Simulation summary

| Crystal | Space group | Case | Theory | Remark | Binding energy (positive if they attract) [eV] |
|---|---|---|---|---|---|
| hexagonal Ru | P6_3/mmc | pair of fluorine atoms substituting for ruthenium in off-center positions, 96-site supercell, 2.60 Å apart, on lattice sites 4.27 Å apart, sharing 3 host neighbours, each F beside 3 Ru | DFT-r2SCAN | this method missed its lab check on indium's pairs in Cu and Ag; may include binding to the vacancy beside F | 0.202 |
| cubic Mo | Im-3m | substitutional Ti-S pair (both on Mo sites), 108-site supercell, 2.75 Å apart, on lattice sites 3.15 Å apart, sharing 4 host neighbours | PBEsol on rescaled r2SCAN geometries | the same calculation in r2SCAN missed its lab check on indium's pairs in Cu and Ag | 0.058 |